Task: estimate the DFT-PBEsol result for the (010) HfSnO4 surface in P21/m, #11 (film 5.2 angstroms in thickness).
Answer: IP 6.02 eV

Q: What does DFT-PBE give for the (11-20) IrCuAl4 surface in R-3m, #166 (film 8.3 angstroms in thickness)?
A: The electron work function is 4.48 eV.

Task: estimate the DFT-r2SCAN result for the (110) B2 RuSi surface (film 6.1 angstroms in thickness).
Answer: surface energy σ 1.78 J m⁻²

Q: What does DFT-PBE give for the (100) TaNiAl2 surface in I-4m2, #119 (film 3.8 angstroms in thickness)?
A: The mean NN distance is 2.538 angstrom, the slab thickness between the outermost nuclei is 2.821 angstrom and the minimum interatomic distance is 2.503 angstrom.

Q: What does DFT-PBEsol give for the (110) surface of chalcopyrite CuGaSe2 in I-42d (3.9 Å film)?
A: The mean NN distance is 2.339 angstrom, the slab thickness between the outermost nuclei is 2.803 angstrom and the minimum interatomic distance is 2.317 angstrom.

Task: estimate the DFT-PBEsol result for the (110) CuSn4 surface in Ccce, #68 (film 11.1 angstroms in thickness).
Answer: mean NN distance 2.655 angstrom, slab thickness between the outermost nuclei 10.04 angstrom and minimum interatomic distance 2.627 angstrom

Q: What does DFT-PBE give for W2Ti2C3Si in P-3m1, #164?
A: The average DOS within approximately ±0.4 eV of the Fermi level is 0.396 states/eV per atom.

Q: What does PET-OMat-S (machine-learned potential) give for TiNb5C3N3 in Cm?
A: The polycrystalline shear modulus in the Voigt-Reuss-Hill approximation is 143.4 GPa, the VRH-averaged elastic modulus E is 366.8 GPa and the VRH Poisson's ratio is 0.279.

Task: estimate the DFT (LDA) result for the (100) surface of YIr2Si2 in I4/mmm (6.0 Å film) (remark: doubtful).
Answer: average DOS within approximately ±0.2 eV of the Fermi level 0.493 states/eV per atom

Q: What does WC give for CdZnSeTe in R3m, #160 (remark: doubtful: it includes the strain energy of another functional's geometry)?
A: The formation energy per atom is -0.49 eV per atom.

Task: estimate the DFT-PBEsol result for a slab model of the (001) surface of VPt2 (slab thickness of about 13 Å).
Answer: average DOS within approximately ±0.2 eV of the Fermi level 1.149 states/eV per atom

Q: What does rigid-ion Morse (force field) give for ScAlO3 in R3c, #161?
A: The compression modulus is 211 GPa.
Experimentally, ScAlO3 (orthorhombic perovskite, Pnma) has a bulk modulus of 232 GPa (298 K).

Task: estimate the DFT-PBEsol result for the (100) ordered Mg0.8Zn0.2O surface in C2/m, #12 (film 12.9 angstroms in thickness).
Answer: E_vac − E_CBM 4.12 eV

Q: What does AM05 give for the (11-20) GaAlB2N4 surface in P3m1, #156 (film 4.3 angstroms in thickness)?
A: The IP is 4.89 eV.

Q: What does MACE-MPA-0+D3(BJ) (machine-learned potential) give for YSc3O6 in R3, #146?
A: The largest normal-mode wavenumber at the simulation cell's Brillouin-zone center is 625.7 cm-1.

Q: What does DFT-r2SCAN give for Ge3C in P63mc, #186?
A: The average DOS within approximately ±0.4 eV of the Fermi level is 0.130 states/eV per atom.